formula & case & method & remark & result \\
\hline
bare monoclinic HfO2(-111) & C atom (in C9H24HfN3; bonded to 3 H and N; C-N 1.46 Å) of the adsorbed product of the step Hf(NEtMe)4 → Hf(NEtMe)3* + NEtMe*, coverage 0.76 per nm² & r2SCAN ΔSCF on r2SCAN+rVV10 geometries & not checked against measurements; the product may have lower forms & C 1s CLS referenced to C bonded to 3 H and N in free Hf(NMeEt)4, average of 4 like atoms -0.33 eV; initial-state term of the C 1s BE shift, ref. C bonded to 3 H and N in gaseous Hf(NEtMe)4 (average of 4 such atoms) 0.61 eV; final-state effect on the carbon 1s binding-energy shift relative to carbon bonded to 3 H and N in gas-phase Hf(NEtMe)4, averaged over 4 such sites -0.94 eV \\
(0001) face of alpha-phase Al₂O₃, fluorinated to 15.3 bridging F per nm² & C atom (in CH2; bonded to 2 H, and to F and Al of the surface) of reacted CH2 (turned into CH2F (with F from the slab, on Al)), surface coverage 0.73 nm⁻² & HSE06 ΔSCF on r2SCAN+rVV10 geometries & not checked against measurements; other products may be lower & C 1s BE shift from C with 4 bonded H neighbors in CH₄ vapor 1.03 eV \\
α-cristobalite SiO₂(101) with 4.9 Q³ silanols/nm² & C atom (in C8H19HfN2O2; bonded to 3 H and C; C-C 1.49 Å) of the adsorbed product of the step O-Hf(NEtMe)3* + AcOH → O-Hf(NEtMe)2(OAc)* + HNEtMe (earlier: Hf(NEtMe)4 binds at O-H and loses NEtMe as HNEtMe), surface coverage 0.61 nm⁻² & r2SCAN ΔSCF on r2SCAN+rVV10 geometries & not checked against measurements; the product may have lower forms & C 1s binding energy shift relative to C bonded to 3 H and C in gas-phase AcOH -0.47 eV; C 1s chemical shift in the initial-state approximation, referenced to carbon bonded to 3 H and one C in the free AcOH molecule 0.37 eV; core-hole screening contribution to the C 1s binding energy shift with respect to C bound to 3 H and another C in gaseous AcOH -0.84 eV \\
nitrided 4H-SiC/SiO₂ stack with (0001) and (000-1) interfaces & C atom (bonded to 1 O at 1.43 Å and 3 Si at 1.91 to 1.95 Å; 3.1 Å from the defect's centre; 0.8 Å into the 4H-SiC from the interface at the C face (000-1) of 4H-SiC) at interstitial H (charge +1; 0.1 Å into the amorphous SiO2 from the interface at the C face (000-1) of 4H-SiC) in a stack & PBEsol ΔSCF on HSE06 geometries & atoms' shifts narrowly missed their lab check; one small model of the interface & XPS binding-energy shift of C 1s from the same atom's defect-free value 0.52 eV; C 1s initial-state shift referenced to the same atom without the defect 0.55 eV; screening part of the defect-induced C 1s core-level shift (same atom, with vs. without the defect) -0.03 eV \\